Simulation summary

## AlGaIn₄N₆ (P3), V_N× defect (next to 1 Al and 3 In), 36-atom simulation cell
DFT (r2SCAN) results
mean outward NN displacement Δr around the defect: -0.035 Å
maximum host-atom displacement Δr_max: 0.261 Å

## ordered Ge₀.₇₅Si₀.₂₅ (Pmm2)
GW (G0W0@r2SCAN) results
calculated bandgap energy: 0.61 eV

## SbSc₂Se (Pnma), (100)-oriented surface, 10.2 Å thin film
hybrid DFT (HSE06) results
calculated bandgap energy: 0.00 eV

## Sr2Rh3Sn (R-3m), Bi substituting for Sn, 1 in 4
DFT (r2SCAN) results
lattice constant a: 5.804 Å
c-axis lattice parameter: 12.81 Å
doped-site bond distance d_avg, averaged over the 6 nearest neighbours: 2.761 Å
volumetric strain based on volume per atom: 0.875 %

## SrTe2 (I4/mcm), (100) surface, 10.4 Å film
hybrid DFT (HSE06) results
electron affinity χ: 3.48 eV

## Ti2Cu3Al (P63/mmc), (10-10) surface, 12.8 Å film
MACE-MPA-0 (machine-learned potential) results
surface formation energy: 1.71 J/m2

## HfS₂Se₂Zr (Pm), 2D sheet, 2-layer slab
HSE06+D3(BJ) results
remark: doubtful
electron effective mass: 0.45 mₑ

## NaCl-type MgSe, Te_Se defect, substituted fraction x = 1/27
r2SCAN+D3(BJ) results
substitutional energy: 1.28 eV

## O₂Ti (I4/m), Cl_O defect (2-fold site), substituted fraction x = 1/24
DFT (r2SCAN) results
lattice constant a: 8.800 Å
c-axis lattice parameter: 3.777 Å
doped-site bond distance d_avg, averaged over the 2 nearest neighbours: 2.301 Å
volumetric strain based on volume per atom: 2.670 %

## Cd₃Se₂Te (Cc), (010)-oriented surface, 11.4 Å thin film
mTASK results
electron affinity χ: 3.22 eV

## Hf₄MoPd (P4/mmm), (110)-oriented surface, 11.7 Å thin film
r2SCAN+D3(BJ) results
D(E) averaged from about 0.2 eV below to about 0.2 eV above EF: 1.103 states/eV per atom

## Cu₂Fe₄Ti₅Zr (I4/mmm)
DFT (LDA) results
ΔEf: -0.32 eV per atom

## AuBa₂ (I4/mcm), V_Au× defect, Ba-rich environment, 24 atoms per supercell
hybrid DFT (HSE06) results
remark: doubtful: it includes the strain energy of another functional's geometry
formation enthalpy: 0.21 eV

## BiIn₂O₂ (Fmmm)
DFT-PBEsol results
D(E) averaged from about 0.4 eV below to about 0.4 eV above EF: 0.317 states/eV per atom

## B₂Hf₂In (Cmmm)
PET-MAD-S 1.6 (machine-learned potential) results
remark: doubtful: it relaxed to a cell whose proportions differ from the given one's by over 8%
incompressibility: 116 GPa

## AsBi₂In₆Ti₁₅ (Fmmm)
DFT (r2SCAN) results
ΔEf: -0.27 eV per atom